HSE06 on r2SCAN geometries run on amorphous InGaZnO4 of low density (4.75 g/cm³), In atom (bonded to 4 O at 2.03 to 2.16 Å), defect-free, quenched sample 1 (remark: such values missed their lab check, which had only other elements; a learned potential made the glass) finished: quadrupole coupling constant C_Q of ¹¹⁵In = -387 MHz
r²SCAN run on a-InZnO (In:Zn = 1:2), In atom (neighbours O at 2.03, 2.15, 2.23 and 2.23 Å; H at 1.79 Å; nearest metal Zn at 2.87 Å; 1.79 Å from the defect) at an O vacancy holding one H (charge -1; as H on metal; the missing O was bonded to 4 In; nearest metals In at 1.9 Å, In at 2.2 Å, In at 2.3 Å, In at 2.7 Å and Zn at 2.9 Å) (remark: such values missed their lab check, which had only other elements; a learned potential made the glass; it may ionize in a larger cell; metals trap two of the electrons, and in HSE06 such forms are almost never as stable as charge +1) finished: quadrupole coupling constant C_Q of ¹¹⁵In = -321 MHz, quadrupolar asymmetry parameter ηQ = 0.74
LAK on r2SCAN geometries run on amorphous InGaZnO_x (In/Ga/Zn molar ratio 3/1/1), In atom (bonded to 6 O at 2.07 to 2.51 Å), defect-free, quenched sample 1 (remark: such values missed their lab check, which had only other elements; a learned potential made the glass) finished: quadrupole coupling constant C_Q of ¹¹⁵In = -299 MHz
HSE06 on r2SCAN geometries run on amorphous In-Ga oxide (In:Ga = 3:1), In atom (bonded to 6 O at 2.06 to 2.55 Å), defect-free, quenched sample 3 (remark: such values missed their lab check, which had only other elements; a learned potential made the glass) finished: quadrupole coupling constant C_Q of ¹¹⁵In = -344 MHz
LAK on r2SCAN geometries run on amorphous In2O3, In atom (neighbours O at 2.12, 2.15, 2.30, 2.33, 2.39 and 2.54 Å; H at 1.84 Å; nearest metal In at 3.14 Å; 1.84 Å from the defect) at an O vacancy holding two H (charge 0; as two H on metals; the missing O was bonded to 4 In; nearest metals In at 2.0 Å, In at 2.2 Å, In at 2.3 Å, In at 2.6 Å and In at 3.7 Å) (remark: such values missed their lab check, which had only other elements; a learned potential made the glass) finished: quadrupole coupling constant C_Q of ¹¹⁵In = 228 MHz, quadrupolar asymmetry parameter ηQ = 0.86
LAK on r2SCAN geometries run on amorphous InGaZnO_x (In/Ga/Zn molar ratio 4/2/3), In atom (with a share of the trapped electrons; neighbours O at 2.11, 2.12, 2.17 and 2.20 Å; nearest metal Zn at 2.60 Å; 2.17 Å from the defect) at an O vacancy holding one H (charge -1; as H on metal; the missing O was bonded to 1 In, 1 Ga and 2 Zn; nearest metals Zn at 1.6 Å, In at 2.0 Å, In at 2.2 Å, Zn at 2.3 Å and Ga at 3.0 Å) (remark: such values missed their lab check, which had only other elements; a learned potential made the glass; it may ionize in a larger cell; metals trap two of the electrons, and in HSE06 such forms are almost never as stable as charge +1) finished: quadrupole coupling constant C_Q of ¹¹⁵In = -188 MHz, quadrupolar asymmetry parameter ηQ = 0.28
LAK on r2SCAN geometries run on amorphous InGaZnO_x (In/Ga/Zn molar ratio 10/1/1), In atom (neighbours O at 2.07, 2.22, 2.26, 2.29 and 2.30 Å; H at 1.81 Å; nearest metal In at 3.14 Å; 1.81 Å from the defect) at an O vacancy holding two H (charge 0; as two H on metals; the missing O was bonded to 4 In; nearest metals In at 2.1 Å, In at 2.2 Å, In at 2.3 Å, In at 2.3 Å and In at 3.4 Å) (remark: such values missed their lab check, which had only other elements; a learned potential made the glass) finished: quadrupole coupling constant C_Q of ¹¹⁵In = -312 MHz, quadrupolar asymmetry parameter ηQ = 0.58
HSE06 on r2SCAN geometries run on amorphous In-Ga-Zn oxide (In:Ga:Zn = 1:3:2), In atom (with a share of the trapped electrons; neighbours O at 2.20, 2.30 and 2.45 Å; nearest metal Ga at 3.03 Å; 2.65 Å from the defect) at interstitial H (charge -1; as a hydroxyl; nearest metals Zn at 2.4 Å, In at 2.7 Å, In at 2.8 Å, Ga at 2.8 Å and Ga at 3.0 Å) (remark: such values missed their lab check, which had only other elements; a learned potential made the glass; it may ionize in a larger cell; metals trap two of the electrons, and in HSE06 such forms are almost never as stable as charge +1) finished: quadrupole coupling constant C_Q of ¹¹⁵In = -265 MHz, quadrupolar asymmetry parameter ηQ = 0.78
r²SCAN run on amorphous In-Ga-Zn oxide (In:Ga:Zn = 1:2:1), In atom (bonded to 6 O; 3.87 Å from the defect) at an O vacancy (charge +2; the missing O was bonded to 1 In and 2 Ga; nearest metals Ga at 2.1 Å, In at 2.4 Å, Ga at 2.5 Å, Ga at 3.2 Å and Ga at 3.4 Å) (remark: such values missed their lab check, which had only other elements; a learned potential made the glass) finished: quadrupole coupling constant C_Q of ¹¹⁵In = -316 MHz, quadrupolar asymmetry parameter ηQ = 0.13
HSE06 on r2SCAN geometries run on amorphous InGaZnO_x (In/Ga/Zn molar ratio 2/1/2), In atom (bonded to 6 O; 3.98 Å from the defect) at an O vacancy (charge 0; the missing O was bonded to 1 In, 1 Ga and 2 Zn; nearest metals Zn at 1.5 Å, Ga at 1.7 Å, In at 1.9 Å, Zn at 2.6 Å and Zn at 3.6 Å) (remark: such values missed their lab check, which had only other elements; a learned potential made the glass) finished: quadrupole coupling constant C_Q of ¹¹⁵In = 284 MHz
HSE06 on r2SCAN geometries run on amorphous In-Ga-Zn oxide (In:Ga:Zn = 4:1:1), In atom (bonded to 6 O; 3.87 Å from the defect) at an O vacancy (charge 0; the missing O was bonded to 3 In; nearest metals In at 1.5 Å, In at 1.9 Å, In at 2.9 Å, In at 3.5 Å and In at 3.7 Å) (remark: such values missed their lab check, which had only other elements; a learned potential made the glass; the structure isn't a minimum in HSE06) finished: quadrupole coupling constant C_Q of ¹¹⁵In = 140 MHz
r²SCAN run on amorphous InGaZnO_x (In/Ga/Zn molar ratio 5/1/3), In atom (bonded to 6 O; 2.72 Å from the defect) at interstitial H (charge -1; as H on metal; nearest metals In at 1.8 Å, Zn at 1.9 Å, In at 2.7 Å, Zn at 2.8 Å and Zn at 3.6 Å) (remark: such values missed their lab check, which had only other elements; a learned potential made the glass; usually not the lowest form at this charge) finished: quadrupole coupling constant C_Q of ¹¹⁵In = -192 MHz, quadrupolar asymmetry parameter ηQ = 0.22